Calculated properties

According to LAK on r²SCAN geometries, an O atom (bonded to 3 Ga; 3.06 Å from the defect) at an O vacancy (charge +2; the missing O was bonded to 2 Ga and 1 Zn; nearest metals Zn at 2.1 Å, Ga at 2.4 Å, Ga at 2.6 Å, Ga at 2.9 Å and Ga at 3.2 Å) in amorphous Ga-Zn mixed oxide with a molar Ga-to-Zn ratio of 5:1 (remark: such values missed their lab check; a learned potential made the glass) has a quadrupole coupling C_Q of ¹⁷O of 4.74 MHz. At the HSE06 hybrid DFT level, a vacancy of N next to interstitial H in beta-Si3N4 (space group P63/m) (on the N site with 3 Si neighbours at a mean 1.73 Å, net spin 1 μB at charge +1 and 0 μB at charge 0, in a metastable form at charge +1) (remark: one charge is never the lowest (negative U)) shows a mass-weighted displacement ΔQ between the charge states (+1/0) of 2.81 amu^½ Å and a largest displacement of an atom between the charge states (+1/0) of 0.35 Å. According to r2SCAN meta-GGA, an O atom (neighbours Ga at 1.84 Å (which has 4 O), Ga at 1.85 Å (4 O), In at 2.19 Å (6 O)) in amorphous In-Ga oxide (In:Ga = 1:5) (defect-free, quenched sample 8) (remark: not checked against measurements; a learned potential made the glass) has an initial-state O 1s binding-energy shift (relative to its element's mean in the defect-free film) of -0.04 eV. According to r²SCAN+rVV10//rev-vdW-DF2, AlCpI adsorbed on Al-terminated Ni2Al3(10-11) (remark: the same calculation in rev-vdW-DF2 missed its lab check) has a formation energy (against Al(s), CH4(g), HI(g) and H2(g)) of 3.69 eV. According to transition-state theory on RPBE with r²SCAN+rVV10's prefactor, Mo adatom (single) on Mo(110), top layer Mo_3W in composition (remark: not checked against measurements; the added element's arrangement is assumed) has a rate per path of hopping in the easiest direction (25 °C) of 47 s⁻¹, a rate per path of hopping in the easiest direction (100 °C) of 6400 s⁻¹ and a rate per path of hopping in the easiest direction (250 °C) of 1.7e+06 s⁻¹. According to r²SCAN on r²SCAN+rVV10 geometries, a C atom (bonded to 3 H and Al; one of 3 alike) of intact adsorbed AlMe3 on (OH + H)/AlN(10-10) (one Al-OH bond per top Al, one N-H bond per top N) (coverage 1.08 × 10¹⁴ cm⁻²) (remark: the surface is metastable, as it has a lower form) has a Bader charge of C (ground state) of -0.62 e, a Bader charge of C (with the core hole, counting its charge) of -1.34 e, an adsorbate's gain of Bader electrons with the core hole (which overstates the charge transfer) of 0.07 and a range of the initial-state C 1s shifts over the like atoms (highest less lowest) of 0.50 eV. According to r²SCAN+rVV10, initially bare tetragonal SrTiO3(001), SrO-ended, after adsorbing 2.5 HF per nm² (1.21 nm² cell) has a mean Bader charge before the modification (surface Sr bonded to 1 F of the added atoms) of 1.61 e, a mean Bader charge after the modification (surface Sr bonded to 1 F of the added atoms) of 1.64 e, a mean length of the intact back bonds to O before the modification (surface Sr bonded to 1 F of the added atoms) of 2.671 Å and a mean length of the intact back bonds to O after the modification (surface Sr bonded to 1 F of the added atoms) of 2.732 Å. According to rev-vdW-DF2 with HSE06 band edges, As on Sb's site in GaAlSb2 (space group P-4m2) (an ordered alloy, with the pure elements as reservoirs) (remark: not checked against measurements) has a formation energy with Fermi level in mid gap of -0.50 eV and a most stable charge with Fermi level in mid gap of 0.00 e. According to HSE06 on r²SCAN geometries, an O atom (bonded to 1 Ga and 2 Zn at 1.82 to 1.93 Å) in amorphous In-Ga-Zn oxide (In:Ga:Zn = 2:1:3) (defect-free, quenched sample 5) (remark: such values missed their lab check; a learned potential made the glass) has a quadrupole coupling C_Q of ¹⁷O of 5.03 MHz. According to transition-state theory on RPBE with r²SCAN+rVV10's prefactor, a single Co adatom on Cu(111) with Pd in a quarter of its top layer (remark: not checked against measurements; the added element's arrangement is assumed) has a rate per path of hopping in the easiest direction (25 °C) of 3.3e+10 s⁻¹ and a rate per path of hopping in the easiest direction (100 °C) of 7.3e+10 s⁻¹. At the HSE06 hybrid DFT level, an interfacial N dangling bond backed by three Ga, with F added, in Al2O3/GaN(0001) (depth 1.2 Å in the GaN, N-polar (000-1) face against Al2O3, interface 2) (remark: one site in one model; the site was built around H, so may be tight; a lower structure may be missing; not checked against measurements) shows a binding energy (positive if bound) relative to a free F atom (charge 0 before and after) of 2.64 eV and a binding energy (positive if bound) relative to a free F atom (Fermi level at the VBM of GaN) of 2.64 eV. According to r²SCAN+rVV10, a C atom (bonded to N and 3 C) of intact adsorbed Ta(NtBu)(NEt2)3 on clean α-Al2O3(0001) slab (coverage 0.73 × 10¹⁴ cm⁻²) (remark: partly dissociated, with a bond stretched by over 18%) has a bond length C-N of 1.45 Å, a bond length C-C of 1.54 Å and a height above the adsorbate-free surface's top heavy atom of 3.7 Å. According to r2SCAN meta-GGA, an O atom (bonded to 3 In; to 4 In without the defect; 2.52 Å from the defect) at an O vacancy holding two H (charge 0; as two H on metals; the missing O was bonded to 3 In and 1 Ga; nearest metals Ga at 1.9 Å, In at 2.3 Å, In at 2.4 Å, In at 2.8 Å and Zn at 3.3 Å) in InGaZnO4 (amorphous, low density, 5.53 g/cm³) (remark: such values missed their lab check; a learned potential made the glass; includes a lasting rearrangement of the glass) has a quadrupole coupling C_Q of ¹⁷O of -4.15 MHz and a field-gradient asymmetry η of 0.85. According to r²SCAN+rVV10 with HSE06 band edges, the Mn interstitial (Mn_i) in cubic gallium(III) antimonide (chemical potentials referenced to the elemental phases) (remark: an unsure finite-size correction; a lower state may be missing; not checked against measurements) has a formation energy with Fermi level in mid gap of 1.63 eV and a most stable charge with Fermi level in mid gap of 2 e. At the HSE06 hybrid DFT level, Pt on In's site in wurtzite InN (space group P63mc) shows a distance from the Pt atom to its nearest neighbour, N (charge +3) of 1.94 Å, a displacement of the Pt atom from the lattice site (charge +3) of 0.03 Å, a distance from the Pt atom to its nearest neighbour, N (charge +2) of 1.98 Å, a displacement of the Pt atom from the lattice site (charge +2) of 0.04 Å, a distance from the Pt atom to its nearest neighbour, N (charge +1) of 2.04 Å and a displacement of the Pt atom from the lattice site (charge +1) of 0.04 Å. According to r2SCAN meta-GGA, a defect pair of a Ga-on-Zn substitution and a N-on-O substitution (Ga_Zn–N_O) in zincite (zinc monoxide) (lowest-energy structure taken separately for each charge) (remark: not checked against measurements) has a lowest principal value of the elastic dipole (positive if it expands the crystal) (charge 0) of -0.3 eV, a middle principal value of the elastic dipole (positive if it expands the crystal) (charge 0) of -0.3 eV and a highest principal value of the elastic dipole (positive if it expands the crystal) (charge 0) of -0.1 eV. According to r2SCAN meta-GGA, the vanadium interstitial in zinc-blende gallium monoarsenide (at the global minimum of its migration energy profile) (remark: this method missed its lab check) has an isotropic principal value of the elastic dipole (positive if it expands the crystal) (charge +2, Fermi level at the valence band top) of 6.0 eV. According to transition-state theory with Eckart tunneling on ωB97M-V//ωB97X-D3(BJ), the gas-phase oxygen transfer Ir(Me-amd)(CO)2 + N2O → IrO(Me-amd)(CO)2 + N2 (Me-amd: N,N'-dimethylacetamidinate) (remark: this method missed its lab check on rates; spin-contaminated; a far lower saddle may exist) has a log10 of the reaction probability per collision (100 °C, high-pressure limit) of -26.8, a log10 of the reaction probability per collision (200 °C, high-pressure limit) of -22.1, a log10 of the reaction probability per collision (300 °C, high-pressure limit) of -18.9 and a log10 of the reaction probability per collision (400 °C, high-pressure limit) of -16.7. At the r²SCAN+rVV10 level, the etch step (*O)Si(OH)3 + H2O(g) → *OH + Si(OH)4(g) (H2O breaking the last Si-O back bond, with a neighbouring group of the surface as the proton's relay; once the site has reacted with 2 H2O) on α-quartz SiO2(10-10) with 7.6 vicinal silanols per nm² (1.31 nm² cell) shows a Si-O distance at the transition state (a bond that the reaction forms) of 1.84 Å, a O-H distance at the transition state (a bond that the reaction forms, shorter of two) of 1.03 Å, a O-H distance at the transition state (a bond that the reaction forms, longer of two) of 1.20 Å, a O-H distance at the transition state (a bond that the reaction breaks, shorter of two) of 1.20 Å, a O-H distance at the transition state (a bond that the reaction breaks, longer of two) of 1.58 Å and a Si-O distance at the transition state (a bond that the reaction breaks) of 1.86 Å. According to HSE06-D3(BJ)//r²SCAN+rVV10, the etch step H(g) → H (on the site's neighbour Si), with the surface's Si-Si parted (the first reaction of H• near the Si-Si back bond of (*Ge)(*GeF)(*Si)SiF) on Si0.5Ge0.5(100)(2×1) with two F per dimer (one on each atom) (near the site: one Si that starts bonded to Si at 2.35, Si at 2.36, Si at 2.37 and Ge at 2.40 Å, 1.22 nm² cell) (remark: its k-points omit Γ, so the gap may be too wide; one random arrangement of the alloy) has a computed gap of the thin slab with its surface states (before the step) of 1.82 eV, a highest occupied level of the slab (before the step, relative to vacuum) of -7.38 eV, a lowest unoccupied level of the slab (before the step, relative to vacuum) of -5.55 eV and a computed gap of the thin slab with its surface states (with the products adsorbed) of 1.08 eV. According to r²SCAN on r²SCAN+rVV10 geometries, a Si atom (in Cl2Si; bonded to 2 Cl, and to 2 O of the surface) of reacted SiCl4 (split into Cl2Si (on O) and 2 × Cl (on Ga)) on bare β-Ga2O3 (010) surface (coverage 0.73 × 10¹⁴ cm⁻²) (remark: the surface is metastable, as it has a lower form; other products may be lower) has a Bader charge of Si (ground state) of 3.06 e, a Bader charge of Si (with the core hole, counting its charge) of 2.88 e and an adsorbate's gain of Bader electrons with the core hole (which overstates the charge transfer) of 0.48. According to r²SCAN+rVV10, SiMe3(NHSiMe3) adsorbed on a free monolayer of WS2 (not dissociated, surface concentration 0.72E14 cm-2) has a shortest nonbonded distance from adsorbate H to surface S of 2.86 Å. According to G0W0@ωB97X-D3(BJ)//ωB97X-D3(BJ), gaseous Ta(NtBu)H2 (name: (tert-butylimido)dihydridotantalum) (remark: not checked against measurements) has a binding energy of occupied level 13 (counted from the highest, with levels of like energy grouped) of 22.3 eV, a binding energy of occupied level 14 (counted from the highest, with levels of like energy grouped) of 22.8 eV and a binding energy of occupied level 15 (counted from the highest, with levels of like energy grouped) of 26.6 eV. At the DD-r²SCAN level, a defect pair of a Mg-on-In substitution and an In vacancy defect (Mg_In–Vac_In) in bixbyite diindium trioxide (space group Ia-3, #206) (In sites: CN = 6 to O, d_avg = 2.18 Å, and CN = 6 to O, d_avg = 2.19 Å, M = 4 μB (q = +2), 3 μB (q = +1)) (remark: the same atoms are lower as another defect; the host itself traps this carrier about as well) shows a transition level above valence band (+2/+1) of 1.01 eV and a transition level below conduction band (+2/+1) of 2.51 eV.